crystal	space group	system	theory	remark	result
trigonal CsAg₃O₂	P3̄m1	-	DFT (PBE)	-	hole effective mass mh* harmonically averaged over directions 0.768 mₑ
trigonal KAg₃O₂	P3̄m1	-	DFT (PBEsol)	-	hole effective mass mh* harmonically averaged over directions 0.750 mₑ
rutile-type VF₂	-	-0.5% biaxial strain parallel to (001)	PBE+U	-	hole effective mass mh* harmonically averaged over directions 3.052 mₑ; largest local magnetic moment (spin contribution) 2.789 μB; ΔE vs. the undeformed cell 0.273 meV per atom; mean in-plane stress (negative in compression) -0.649 GPa
Mg2SiGeO6	Cm	-	r2SCAN meta-GGA	-	hole effective mass mh* harmonically averaged over directions 2.794 mₑ
rhombohedral ScAlN₂	R3̄m	+1% [112̄0] uniaxial strain	AM05	-	hole effective mass mh* harmonically averaged over directions 0.476 mₑ; ΔE vs. the undeformed cell 1.206 meV per atom; applied uniaxial stress (σ > 0 for tension) 4.020 GPa
tetragonal ScNbO₄	P4̄m2	under 8 GPa pressure	DFT (PBEsol)	-	hole effective mass mh* harmonically averaged over directions 1.208 mₑ
rhombohedral Mg₂TiGeO₆	R3	+1.6% [0001] uniaxial strain	DFT (PBEsol)	-	hole effective mass mh* harmonically averaged over directions 1.443 mₑ; ΔE vs. the undeformed cell 1.867 meV per atom; applied uniaxial stress (σ > 0 for tension) 3.866 GPa
orthorhombic Ge₂CO₆	C222	under 7.5 GPa pressure	DFT (PBE)	doubtful	hole effective mass mh* harmonically averaged over directions 2.600 mₑ
tetragonal GeSi₅N₈	I4̄	+1.6% biaxial strain parallel to (001)	GFN1-xTB (tight binding)	doubtful	hole effective mass mh* harmonically averaged over directions 2.528 mₑ
Zn5S4Se	R3m	-	DFT (PBE)	-	hole effective mass mh* harmonically averaged over directions 0.400 mₑ
tetragonal CaZrO₂I₂	P4mm	under 2 GPa pressure	PBE+D3(BJ)	doubtful	hole effective mass mh* harmonically averaged over directions 0.690 mₑ
orthorhombic K₃RbF₄	Cmmm	-	DFT (PBE)	doubtful	hole effective mass mh* harmonically averaged over directions 2.966 mₑ
monoclinic BaHg₂Si₂Se₇	Pc	+1% biaxial strain parallel to (001)	DFT (PBEsol)	-	hole effective mass mh* harmonically averaged over directions 0.832 mₑ; ΔE vs. the undeformed cell 0.422 meV per atom; mean in-plane stress (negative in compression) 0.302 GPa
Sc2AsPO8	I-4m2	+1.5% biaxial strain in the (001) plane	r2SCAN meta-GGA	-	hole effective mass mh* harmonically averaged over directions 3.113 mₑ; ΔE vs. the undeformed cell 3.421 meV per atom; mean in-plane stress (negative in compression) 3.602 GPa
rhombohedral CdSnO₃	-	-1.5% biaxial strain parallel to (0001)	DFT (PBEsol)	doubtful	hole effective mass mh* harmonically averaged over directions 2.340 mₑ
ScCl3	R-3	+4.5% biaxial strain in the (0001) plane, other dimensions held	r2SCAN+rVV10	-	hole effective mass mh* harmonically averaged over directions 1.398 mₑ; ΔE vs. the undeformed cell 19.23 meV per atom; mean in-plane stress (negative in compression) 2.480 GPa
InGa2Al3Sb6	Cm	-	DFT (PBEsol)	-	hole effective mass mh* harmonically averaged over directions 0.084 mₑ
trigonal Hf₂ZrO₆	P3̄m1	-	DFT (PBE)	-	hole effective mass mh* harmonically averaged over directions 0.715 mₑ
trigonal PbZnSSe	P3m1	under uniaxial strain of +1.5% in the [11̄00] direction, other dimensions fixed	vdW-DF2	doubtful: the gap is so narrow that the bands may be inverted	hole effective mass mh* harmonically averaged over directions 0.301 mₑ
AlGa4PAs4	Cm	-	rSCAN	-	hole effective mass mh* harmonically averaged over directions 0.151 mₑ
tetragonal In₂AlP₂As	I4̄m2	-	DFT (PBE)	-	hole effective mass mh* harmonically averaged over directions 0.170 mₑ
trigonal MgZn₃O₄	P3m1	+1.6% biaxial strain parallel to (0001)	DFT (PBEsol)	-	hole effective mass mh* harmonically averaged over directions 0.609 mₑ; ΔE vs. the undeformed cell 3.785 meV per atom; mean in-plane stress (negative in compression) 3.224 GPa
CdZnSeTe	P3m1	-	DFT (PBE)	-	hole effective mass mh* harmonically averaged over directions 0.184 mₑ
orthorhombic Pb₂BiNbO₆	Pmm2	-	rev-vdW-DF2	doubtful	hole effective mass mh* harmonically averaged over directions 1.470 mₑ
hexagonal W₃MoS₈	P6̄m2	+0.75% biaxial strain parallel to (0001)	PBE+D3(BJ)	-	hole effective mass mh* harmonically averaged over directions 0.643 mₑ; ΔE vs. the undeformed cell 1.660 meV per atom; mean in-plane stress (negative in compression) 2.178 GPa
rhombohedral GeSi₄C₅	R3m	biaxially strained by +3% in the (0001) plane, cell otherwise fixed	DFT (PBE)	-	hole effective mass mh* harmonically averaged over directions 0.528 mₑ; ΔE vs. the undeformed cell 31.66 meV per atom; mean in-plane stress (negative in compression) 14.69 GPa
rhombohedral Mg₂ZrSiO₆	R3	-	PBEsol+U	doubtful	hole effective mass mh* harmonically averaged over directions 2.507 mₑ
rock salt MgS	-	-1% biaxial strain parallel to (001)	WC	-	hole effective mass mh* harmonically averaged over directions 0.489 mₑ
rhombohedral TlAsF₆	R3̄	-	DFT-LDA	-	hole effective mass mh* harmonically averaged over directions 3.785 mₑ
orthorhombic Ga₃AlPAs₃	Amm2	under uniaxial strain of +1.6% in the [010] direction, other dimensions fixed	DFT (PBE)	-	hole effective mass mh* harmonically averaged over directions 0.115 mₑ; ΔE vs. the undeformed cell 2.163 meV per atom; applied uniaxial stress (σ > 0 for tension) 1.993 GPa
Hf₂SSe₃	-	2D sheet	rev-vdW-DF2	-	hole effective mass mh* harmonically averaged over directions 0.210 mₑ
monoclinic Li₂TaNbO₆	C2	under uniaxial strain of +1% in the [001] direction, other dimensions fixed	DFT (PBE)	-	hole effective mass mh* harmonically averaged over directions 1.557 mₑ